{"formula": "reaction AlH(acac)* → Al(acac)* + H* on Ir(111)", "case": "acac: acetylacetonate", "xc": "optB88-vdW//rev-vdW-DF2", "remark": "this method puts whole depositions too far uphill", "reaction energy (each species adsorbed separately) [eV]": 0.06}
{"formula": "cyclo[CH2CH2CH2CHCH]* + * → cyclo[CH2CH2CHCHCH]* + H* over Ru(10-15)", "xc": "optB88-vdW//rev-vdW-DF2", "remark": "not checked against measurements", "reaction energy (each species adsorbed separately) [eV]": -0.47}
{"formula": "Rh(111) with 4.0×10¹⁴ Br/cm² on its terrace", "case": "etch step *RhBr + *Br → RhBr2(g) (the Rh is an adatom, and takes Br from the terrace), 0.99 nm² slab cell", "xc": "r²SCAN+rVV10", "remark": "not checked against measurements; another form of the site takes a further ligand with no barrier; r2SCAN+rVV10's magnetism here may be an artefact", "reaction energy (to the adsorbed products, before desorption) [eV]": -0.37, "reaction energy (to the adsorbed product in its lowest form found) [eV]": -0.45}
{"formula": "elementary step Al(CH3)* → Al* + CH3* on the (321) surface of molybdenum", "xc": "RPBE//rev-vdW-DF2", "remark": "this method puts whole depositions too far uphill", "reaction energy (each species adsorbed separately) [eV]": -0.43}
{"formula": "hydroxylated α-cristobalite SiO2(101) with 4.9 single silanols per nm²", "case": "reaction O-Sn(NMe2)3* → O-Sn(NMe2)(NMeCH2)* + HNMe2 (hydrogen transfer between ligands; following O-H* + Sn(NMe2)4 → O-Sn(NMe2)3* + HNMe2; the grafted Sn is bonded to one O of the surface), in-plane supercell area 1.63 nm²", "xc": "ωB97M-V//r²SCAN+rVV10 with a CCSD(T) cluster correction", "remark": "not checked against measurements; other bonds change too", "reaction energy (to the separated products) [eV]": 0.02, "reaction energy (to the adsorbed products, before desorption) [eV]": -0.22, "desorption energy of the gaseous product [eV]": 0.25}
{"formula": "Si(100)-(2×1) surface with every surface dimer terminated by one Cl per atom", "case": "etch step (*Si)2SiCl2 → the surface without it + SiCl2(g) (SiCl2 leaving; once the site has reacted with 1 HCl), 1.18 nm² slab cell", "xc": "HSE06-D3(BJ)//r²SCAN+rVV10 with a ωB97M-V cluster correction", "remark": "r2SCAN+rVV10 missed its lab check on desorption; includes the strain of a crowded layer", "reaction energy (to the separated products) [eV]": 2.93, "desorption energy of the gaseous product [eV]": 0.66}
{"formula": "biaxially strained (+3.0%) clean Si(001)-(2×1)", "case": "reaction C (adatom) + Si (top layer) → C (top layer) + Si (adatom) (an adatom's exchange into the top layer), in-plane supercell area 2.51 nm²", "xc": "r²SCAN+rVV10", "remark": "not checked against measurements; a bare dimer is flat rather than buckled in some state; on this stretched face a flat dimer may be lower", "reaction energy [eV]": -0.30, "reaction energy (to the product, at the best site found) [eV]": -0.35}
{"formula": "dissociation of adsorbed CH3NCH2 into adsorbed CH3N and CH2 on the Si-terminated CoSi2(111) surface", "xc": "rev-vdW-DF2", "remark": "not checked against measurements", "reaction energy (each species adsorbed separately) [eV]": 0.27}
{"formula": "the reaction Mo(OH)* → MoO* + H* on Mo/Si-terminated tetragonal MoSi2(110)", "xc": "rev-vdW-DF2", "remark": "this method puts whole depositions too far uphill", "reaction energy (each species adsorbed separately) [eV]": 0.05}
{"formula": "clean copper (111) surface", "case": "reaction Hf(OtBu)4 → Hf(OtBu)3* + OtBu* (Hf(OtBu)4 = tetrakis(tert-butoxo)hafnium) at a full inhibitor layer of 3-hexyne (bound by hexyne → C6H9* + ½ H2; 2.7 per nm²), in-plane cell area 1.48 nm²", "xc": "rev-vdW-DF2//r²SCAN+rVV10", "remark": "not checked against measurements", "reaction energy (from the separated reactants to the adsorbed products) [eV]": 2.96}
{"formula": "amorphous SiBCN with 8 at.% H (Si28B24N54C8H10 model)", "case": "reaction B-N + H2O → B-OH + H-N of one molecule with one B-N bond, attack on B bonded to 2 N and 1 C at one representative 1.51 Å bond, displacing N bonded to 1 B and 2 Si at 124° and 140° to the breaking bond", "xc": "r²SCAN+rVV10", "remark": "this method missed its lab check on reaction energies; the glass is a bond-switching model; this glass's gap and easiest reactions may be those of defects", "reaction energy (from the free gas and the empty glass, negative if favourable) [eV]": -0.57}
{"formula": "porous organosilicate glass (SiCOH) with two methyl groups to three Si (modelled as Si27C18O45H54)", "case": "reaction Si-O + HF → Si-F + H-O of one molecule with one Si-O bond, at one 1.64 Å bond picked for a low transition state, with the attacked Si bonded to 3 O and 1 C, and the leaving O to 2 Si at an angle of 128° to the bond", "xc": "rev-vdW-DF2 on r²SCAN+rVV10 geometries", "remark": "the same calculation in r2SCAN+rVV10 missed its lab check on reaction energies; the glass is a bond-switching model", "reaction energy (from the free gas and the empty glass, negative if favourable) [eV]": -0.59}